Simulation summary

N dangling bond bonded to two Si and one Ga, close to the interface of Si<sub>3</sub>N<sub>4</sub> on polar GaN faces, interface 1 between GaN (Ga face, (0001)) and amorphous Si<sub>3</sub>N<sub>4</sub>, 1.1 Å into the Si<sub>3</sub>N<sub>4</sub>
functional: TASK
remark: one site in one model; the same calculation in HSE06 missed its lab check
effective correlation energy U (charge 0): 0.63 eV

normal Si-Si bond close to the Si(001)/SiO<sub>2</sub> interface in model 2, Δz = 1.9 Å into Si from interface 1, bonded to 2 O, 2 Si
functional: TASK
remark: one site in one model; the same calculation in HSE06 missed its lab check
effective correlation energy U (charge +1): -1.42 eV